compound & symmetry & system & method & remark & result \\
\hline
reaction IrI(CO)₂(g) + e⁻ → IrI(CO)⁻(g) + CO⁺(g) + e⁻ & - & - & PBE0-D3(BJ)//ωB97X-D3(BJ) & not checked against measurements & thermochemical threshold at 0 K 13.41 eV \\
P + Zn system (two neutral atoms in free space) & - & lowest electronic state found, relative to the separate atoms & scalar-relativistic ωB97M-V & not checked against measurements & pair potential V(r) at r = 0.2 Å 8564.0 eV; pair potential V(r) at r = 0.25 Å 5359.0 eV; pair potential V(r) at r = 0.3 Å 3498.2 eV; pair potential V(r) at r = 0.35 Å 2351.6 eV; pair potential V(r) at r = 0.4 Å 1635.4 eV; pair potential V(r) at r = 0.45 Å 1178.6 eV \\
monoclinic Ga1 In1 O4 Zn1 & P2/m & Hg(Ga), Ga and Zn ordered in rows, charge 0, spin 1/2, about Cs symmetry, nucleus: O with 1 Hg at 2.09 Å and 3 In at 2.19 to 2.22 Å, 4.27 Å from the atom with the most spin & DFT-HSE06 & - & ¹⁷O A_iso -32.1 MHz; b(¹⁷O) in A∥ = a + 2b -25.7 MHz; ¹⁷O quadrupolar coupling constant CQ -5.40 MHz; quadrupole asymmetry parameter 0.03; atomic spin population (Voronoi partitioning) 0.150 electrons; spin-up minus spin-down s occupation in the atom's PAW sphere 0.005 electrons \\
BH₂ adsorbed on Cl-precovered Rh(111) with 6.0 Cl atoms per nm² & - & 1.01 nm² cell & rev-vdW-DF2 & - & net QTAIM charge on the adsorbate 0.18 e; adsorption-induced work function change 0.04 eV; highest harmonic wavenumber of the adsorbate 2541 1/cm \\
Mo/Si-terminated A15 Mo3Si(100) with one adsorbed F atom per cell & - & 95 Å² surface cell & DFT-r2SCAN & not checked against measurements & k∥-conserving fraction of electron reflection 0.79; R_inter (fraction of electrons reflected into another band) 0.41 \\
(320) cubic Al1 Ni1 surface & Pm3̄m & unreconstructed, vicinal to (110), lowest-energy edge termination in PBEsol at midway chemical potentials, whose least coordinated atom is Al with 8 neighbours, with 0.5 more Al atoms per period than the crystal and its terraces would have & DFT-PBEsol & not checked against measurements & surface energy (chemical potentials midway between the pure elements' limits) 1.94 J m⁻² \\
HCl-exposed a-HfO₂ (initially 6.7 OH/nm²), HCl uptake 6.7 nm⁻² & - & 1.20 nm² cell & r²SCAN+rVV10 & a rebuilt layer, which a real surface needn't reach; one patch of a glass that a learned potential made & mean QTAIM (Bader) atomic charge of added Cl bonded to 1 Hf -0.69 e; ⟨d(Cl–Hf)⟩ for added Cl bonded to 1 Hf 2.500 angstrom \\
gas-phase conversion of SiH(CH₃)₃ to Si(CH₃)₃(OCHO) via protonolysis by HCOOH with release of H₂ & - & - & ωB97M-V//ωB97X-D3(BJ) & - & κ_Eckart (highest TS, 100 °C) 1.5; κ_Eckart (highest TS, 200 °C) 1.3; κ_Eckart (highest TS, 300 °C) 1.2; κ_Eckart (highest TS, 400 °C) 1.1 \\
reaction Mo(NH2)(Cp)* → MoCp(NH)* + H* on Mo/N-terminated β-Mo2N(001) & - & - & harmonic transition-state theory on RPBE//rev-vdW-DF2 & - & log10 of the forward rate coefficient in s⁻¹ at 200 °C 4.3; log10 of the forward rate coefficient in s⁻¹ at 300 °C 5.8; log10 of the forward rate coefficient in s⁻¹ at 400 °C 6.9; log10 of the reverse rate constant in s⁻¹ at 300 °C, per site at unit coverages 0.6 \\
perovskite-type SrTiO₃/CaTiO₃ superlattice with (110) interfaces & - & 1 and 1 cation planes in turn, stress-free, space group P42mc & r²SCAN+rVV10 & not checked against measurements & maximum O displacement from the ideal position 0.37 angstrom \\
Ga1 N1 & - & B(Ga)–B(Ga), charge +1, spin 1/2, about C1 symmetry, nucleus: N with 1 B at 1.64 Å and 3 Ga at 1.99 to 2.01 Å, 2.49 Å from the atom with the most spin & r²SCAN on HSE06 geometries & - & ¹⁴N quadrupole coupling constant e²qQ/h 0.91 MHz; atomic spin population (Voronoi partitioning) 0.087 electrons \\
the gas-phase reaction VO(OiPr)3 → V(OiPr)3 + O & - & - & a collision-limit estimate on PBE0-D3(BJ) & not checked against measurements; the functionals disagree widely & upper-bound log10 k(p→∞) at 200 °C, with k in s⁻¹ -43.6; upper-bound log10 k(p→∞) at 300 °C, with k in s⁻¹ -32.5; upper-bound log10 k(p→∞) at 400 °C, with k in s⁻¹ -24.8 \\
cubic Cu & Fm3̄m & in biaxial tension in (100), equal strains in the plane, free along its normal & DFT-PBEsol & not checked against measurements & ideal biaxial strength (first maximum of the true stress) 3.73 GPa; biaxial engineering strain at peak stress 5 % \\
reaction Hf(NH3)CpCl2* → Hf(NH3)CpCl* + Cl* on Hf/N-terminated HfN(100) & - & - & r²SCAN+rVV10//rev-vdW-DF2 & the same calculation in rev-vdW-DF2 missed its lab check; the program warned about an electronic state & barrier height from the adsorbed reactant to the transition state 0.35 eV \\
Al₀.₆₇Sc₀.₃₃N (wurtzite), In content 12.5% of cation sites & - & stress-free, one quasi-random Al26Sc16In6N48 cell & DFT-HSE06 & the same calculation in r2SCAN+rVV10 missed its lab check & thickness coupling coefficient kt² 18.1 % \\
4H-SiC(0001) with a monolayer of H (one on each outermost Si atom) & - & etch step (*C)3SiH + H2O(g) + H2O(g) → (*C)3Si(OH) + H2(g) + H2O(g) (H2O replacing H, with a second H2O as the proton's relay), 0.98 nm² cell & r²SCAN+rVV10 & on the hexagonally stacked one of this polytype's two terraces & newly formed Si–O bond distance in the product state 1.65 angstrom \\
cubic Ni & Fm3̄m & foreign Au atom on the (111) crystal face, unreconstructed, with the A step (close-packed, with a square microfacet), on the vicinal (557) surface with terraces 12.0 Å wide, one Au per 7.3 Å of step, with Au attached to the step as an adatom & RPBE on rescaled PBEsol geometries & - & Au magnetic moment 0.0 μB \\
gas-phase dissociative ionization e⁻ + SiCpF3 → SiCpF2 + F⁺ + 2 e⁻ & - & - & PBE0-D3(BJ)//ωB97X-D3(BJ) & not checked against measurements & thermochemical threshold at 0 K 24.12 eV \\
the intermediate in the aqueous oxidation of the Si-Si bond of Si(SiH3)2(OH)-SiH3 (a cluster model of silicon) by H2SO5 & - & 3 further explicit waters, etchant at 1 mol/L, its parts already together, multistep oxidation; at this point: adduct & ωB97M-V/SMD//B3LYP-D4 & - & Wiberg bond index of the Si–Si bond to the leaving group 0.92; IAO partial charge of the central Si 0.61 e; leaving-silicon IAO charge 0.35 e \\
dangling bond of Si3≡Si• type near the Si(001)/HfSiO₄ interface & - & 0.6 Å into the Si from interface 1, the upper (001) face of Si against HfSiO4, total charge 0, reaction: Si• + H2 → Si-H + H & HISS & one path at one site in one model; the released atom ends up bonded, not free; the products have a lower arrangement; the same calculation in HSE06 missed its lab check & back-reaction barrier, Eb,rev 0.11 eV; reaction energy, ΔE 0.97 eV \\
orthorhombic Ni1 Si1 & Pnma & Ga(Si) & optB86b-vdW on r²SCAN geometries & not checked against measurements & defect formation energy of dissolved Ga, chemical potentials fixed by bulk Ga and bulk Si 0.16 eV \\
amorphous Ga-Zn-O with Ga:Zn = 1:2 & - & Zn atom (bonded to 4 O; 3.86 Å from the defect) at an O vacancy holding one H (charge -1; as H on metal; the missing O was bonded to 2 Ga and 1 Zn; nearest metals Ga at 1.6 Å, Ga at 1.7 Å, Zn at 2.1 Å, Zn at 2.6 Å and Zn at 3.5 Å) & HSE06 on r²SCAN geometries & such values missed their lab check; a learned potential made the glass; metals trap two of the electrons, and in HSE06 such forms are almost never as stable as charge +1 & C_Q (e²qQ/h) of ⁶⁷Zn 14.0 MHz \\
overall reaction RuCl₄ (g) + 2H₂ (g) → Ru (s) + 4HCl (g) & - & - & ωB97M-V with measured sublimation enthalpies & this method missed its lab check & reaction enthalpy ΔH at T = 298 K -3.01 eV \\
hexagonal Ti & P6₃/mmc & random substitution of titanium by silicon, 6.2 per 100 lattice sites & DFT-PBEsol & - & calculated density 4.74 g/cm3; volumetric strain with respect to the ideal crystal with an equal number of sites (error bar of at least 0.5 percentage points) -2.3 % \\
dissociative electron capture by gaseous TiCl₃(NSi₂H₆) to give TiCl₂(NSi₂H₆) + Cl⁻ & - & - & ωB97M-V//ωB97X-D3(BJ) & not checked against measurements & thermochemical threshold at 0 K 0.29 eV \\
amorphous In-Ga-Zn oxide (In:Ga:Zn = 3:1:2) & - & Ga atom (bonded to 4 O; 3.56 Å from the defect) at an O vacancy holding one H (charge -1; as H on metal; the missing O was bonded to 2 In and 1 Ga; nearest metals In at 2.0 Å, In at 2.3 Å, Ga at 2.4 Å, Ga at 3.0 Å and Zn at 3.5 Å) & DFT-r2SCAN & not checked against measurements; a learned potential made the glass; metals trap two of the electrons, and in HSE06 such forms are almost never as stable as charge +1; without the cell's charged background, about 0.2 eV higher per unit of positive charge; with the core hole its sign may differ & initial-state Ga 1s core-level binding energy shift relative to the Ga average in the defect-free film -0.20 eV; initial-state contribution to the Ga 1s binding energy shift, referenced to the same atom with no defect present -0.01 eV \\
non-crystalline In–Ga–Zn oxide with [In]:[Ga]:[Zn] = 2:1:1 & - & Ga atom (bonded to 4 O; 3.85 Å from the defect) at an O vacancy holding one H (charge -1; as H on metal; the missing O was bonded to 1 In, 1 Ga and 1 Zn; nearest metals In at 2.2 Å, In at 2.6 Å, Ga at 3.3 Å, Zn at 3.6 Å and Ga at 3.8 Å) & DFT-r2SCAN & such values missed their lab check; a learned potential made the glass; it may ionize in a larger cell; metals trap two of the electrons, and in HSE06 such forms are almost never as stable as charge +1; includes a lasting rearrangement of the glass & gallium-71 quadrupolar coupling C_Q 10.1 MHz; η (EFG) 0.52 \\
bare WC(0001), ending in W & - & reaction [C6H5N]H* + Ru(EtCp)2 → [C6H5N]Ru(EtCp)* + EtCpH (Ru(EtCp)2 = bis(ethylcyclopentadienyl)ruthenium) at a full inhibitor layer of aniline (bound by aniline → C6H6N* + ½ H2; 3.4 per nm²), 0.88 nm² cell, gas at 10 Pa & transition-state theory on rev-vdW-DF2//r²SCAN+rVV10 & not checked against measurements; crowded by its periodic images; the product can fall back, so it assumes a further step that takes 1 s; with estimated vibrations & log10(r_net / s⁻¹) per site at 150 °C, competing reactions neglected -16.5; log10(r_net / s⁻¹) per site at 250 °C, competing reactions neglected -16.0; log10(r_net / s⁻¹) per site at 350 °C, competing reactions neglected -13.7 \\
bridged organosilica glass (SiCOH) with 25% CH₂ and 75% O bridges (simulated as Si₃₂C₁₆O₄₈H₃₂) & - & reaction Si-C + H2 → Si-H + H-C of one molecule with one Si-C bond, mean over 3 typical bonds & PBE0-D3(BJ) on r²SCAN+rVV10 geometries & barely checked against measurements; the glass is a bond-switching model; probably about 0.2 eV too low, to judge by coupled cluster on molecules & reaction barrier measured from the free molecule and the empty glass 2.95 eV; energy barrier relative to the most stable pre-reaction complex at the bond 3.06 eV \\
gas-phase reaction Bi(OEt)3 → Bi(OEt)2 + OEt & - & - & a collision-limit estimate on ωB97M-V//PBE0-D3(BJ) & not checked against measurements & upper-bound log10 k(p→∞) at 200 °C, with k in s⁻¹ -9.6; upper-bound log10 k(p→∞) at 300 °C, with k in s⁻¹ -4.5; upper-bound log10 k(p→∞) at 400 °C, with k in s⁻¹ -0.9 \\
borophosphosilicate glass with a 3:2:14 molar ratio of boron to phosphorus to silicon (model composition Si₂₈B₆P₄O₇₅) & - & reaction Si-O + NH3 → Si-NH2 + H-O of one molecule with one Si-O bond, at one 1.66 Å bond picked for a low transition state, with the attacked Si bonded to 4 O, and the leaving O to 1 P and 1 Si at an angle of 123° to the bond, at the transition state & r²SCAN+rVV10 & the glass is a bond-switching model; other bonds change too & attacked-Si Bader charge 3.22 e; Bader effective charge of the departing O atom -1.44 e; net atomic charge of the molecule's N from Bader analysis -1.66 e; Bader charge of the transferred hydrogen 0.67 e \\
gas-phase dissociation GaCl(OEt)⁺ → GaCl + OEt⁺ (rearranged) & - & - & ωB97M-V//ωB97X-D3(BJ) & not checked against measurements & dissociation energy D_0 0.08 eV \\